{"formula": "RaBrF", "sg": "P4/nmm", "xc": "r2SCAN", "formation energy [eV/atom]": -3.37}